Calculated properties

When a Si vacancy near the interface of SiO2 on Si(001) (model 3) (3.3 Å into the Si from interface 2, at a site bonded to 4 Si) is calculated with HSE06 (remark: one site in one model; a metastable level; the defect moves or rebonds away from this site; a nearby site is lower; a lower state of another sort isn't counted; includes a wider rearrangement of the stack; this method missed its lab check; includes rebonding), the vertical (Franck–Condon) transition level from charge state +1 to 0, above EV of Si is 0.65 eV and the mass-weighted distortion ΔQ (+1/0) is 9.9 amu^½ Å.

We ran HSE06 on Si4O5N2/Si(001) interface with a nearby nitrogen vacancy (0.6 Å into Si from interface 1, 3-fold Si-coordinated site) (remark: one site in one model; the carrier is trapped on other atoms nearby; this method missed its lab check) and found that its vertical (Franck–Condon) transition level from charge state 0 to -1, above EV of Si is 0.77 eV, its E_rel (q: 0 → -1, after the vertical transition) is 0.34 eV, its vertical (Franck–Condon) transition level from charge state -1 to 0, above EV of Si is 0.15 eV, its E_rel (q: -1 → 0, after the vertical transition) is 0.28 eV and its mass-weighted distortion ΔQ (0/-1) is 2.0 amu^½ Å.

When HfO2/Si(001) interface with a nearby oxygen vacancy (lower Si(001)/a-HfO2 interface (interface 2), 5.2 Å into the a-HfO2, site bonded to 3 Hf) is calculated with HSE06 (remark: one site in one model; one charge is only metastable; the glass itself may hold the carrier; this method missed its lab check), the vertical (Franck–Condon) transition level from charge state 0 to +1, above EV of Si is 0.15 eV, the E_rel (q: 0 → +1, after the vertical transition) is 0.98 eV and the mass-weighted distortion ΔQ (+1/0) is 4.2 amu^½ Å.